According to ωB97M-V/C-PCM//B3LYP-D4, the aqueous oxidation of the Si-Si bond of Si(OSiH3)3-SiH3 (a cluster model of silicon under its native oxide) by peracetic acid (3 further explicit waters, etchant at 1 mol/L, multistep oxidation) (remark: this method missed its lab check; the change with temperature is unreliable) has a log₁₀(k_TST/s⁻¹) per bond (80 °C, [etchant] = 1 M) of -3.3. At the HSE06 level, Mo on Ti's site in tetragonal BaTiO3 (P4mm) (remark: the perfect host is probably unstable at 0 K; a further charge may be stable) shows a highest thermodynamically stable charge state of 2 e and a lowest stable net charge of -3 e. According to RPBE//rev-vdW-DF2, the reaction Hacac* → acac* + H* on Al-terminated RuAl(100) (Hacac: acetylacetone (enol), acac: acetylacetonate) (remark: not checked against measurements) has a reaction energy with each species adsorbed separately of -0.14 eV. At the transition-state theory on r2SCAN+rVV10 (no better than guessing on published processes) level, the initial uptake of MoOCl4 after the inhibitor 3-hexyne (100 Pa; a full layer wherever it stays) on bare Mo(110) vs. a-SiO2 (4.1 OH/nm²) (precursor pressure of 10 Pa) (remark: this method missed its lab check on sticking probabilities; first steps on ideal surfaces, not a film's selectivity; one patch of a glass that a learned potential made; the limits are for a further step that takes 1 s or no time; the slab has a lower form; this approach missed its lab check on selectivity; uptake on Mo(110) is rough) shows a lower limit of log10 of the uptake-rate ratio Mo(110)/SiO2 at 550 °C of 0.2 and an upper limit of log10 of the uptake rate on Mo(110) over that on SiO2 at 550 °C of 2.3. At the r2SCAN with semicore states level, a Zn atom (bonded to 4 O at 1.96 to 2.08 Å) in amorphous InGaZnO4 of low density (5.24 g/cm³) (defect-free, quenched sample 8) (remark: such values missed their lab check; a learned potential made the glass) shows a QCC C_Q for Zn-67 of 24.4 MHz. At the PBEsol level, polar o-ZrO2 with 3.12% of the cations replaced by Ca and 1.56% of the O sites left vacant as compensation ((111) film, in-plane biaxial strain +3%, a single quasi-random Zr31CaO63 configuration) (remark: not checked against measurements) shows a unit-cell parameter a of 5.317 Å, a b lattice parameter of 5.119 Å and a c-axis lattice parameter of 5.131 Å. At the PBEsol + Kubo-Greenwood level, antisite disorder in CuAl2 (I4/mcm) (long-range order parameter 0.89, where 1 is ordered and 0 random, atoms at rest, averaged over directions) (remark: not checked against measurements) shows a residual electrical resistivity of 7.3 μΩ cm. According to PBEsol ΔSCF on r2SCAN geometries, H_i in GaN (gallium nitride) (charge -1, atom: N with 4 Ga at 1.91 to 1.97 Å, 2.4 Å from the defect) (remark: such values missed their lab check) has a change in nitrogen 1s binding energy from its perfect-crystal value of -0.78 eV. According to PBE0-D3(BJ)/SMD//B3LYP-D4, the wet-etch reaction in which liquid water breaks the Si-Si bond of silicon modeled as a Si(OH)3-SiH3 cluster (1 further explicit water, in pure water, associative path) (remark: this method missed its lab check; the change with temperature is unreliable) has a log10(k_Eyring/s⁻¹) per bond at 80 °C in pure water of -5.0 and a log10(k_Eyring/s⁻¹) per bond at 160 °C in pure water of -2.9. At the LDA level, w-Zn0.67Mg0.33O with 8.33% Se on the anion sublattice (unstressed, disorder represented by a single Zn32Mg16O44Se4 quasirandom cell) (remark: the same calculation in r2SCAN+rVV10 missed its lab check) shows an ε∞ (E ⊥ c) of 4.41 and a high-frequency dielectric constant parallel to the c axis of 4.58. According to r2SCAN ΔSCF on r2SCAN+rVV10 geometries, a C atom (bonded to H and 2 C; one of 4 alike) of intact adsorbed MgCp2 on clean Si(100)-p(2×2) surface with asymmetric dimers (coverage 0.85 × 10¹⁴ cm⁻²) (remark: not checked against measurements; partly dissociated, with a bond stretched by over 18%; less sure, as electrons probably drifted into a level that the hole pulls down) has a C 1s CLS (zero at C attached to H, 2 C and Mg in gas-phase Mg(Cp)2) of -0.63 eV and a final-state (screening) part of the C 1s shift (relative to C bonded to H, 2 C and Mg in gaseous MgCp2) of -2.23 eV. At the DD-r2SCAN level, Fe_Si in alpha-quartz SiO2 (P3221) (ground-state configuration in each charge state) (remark: the supercell may bias an open shell's anisotropy; not checked against measurements) shows an algebraically smallest eigenvalue of P_ij, the elastic dipole tensor, in the 0 charge state (positive if the crystal expands) of -0.7 eV, an intermediate eigenvalue of the elastic dipole tensor in charge state 0 (positive for lattice expansion) of 1.5 eV and an elastic dipole tensor, max. principal value (q = 0, > 0 for expansion) of 4.0 eV.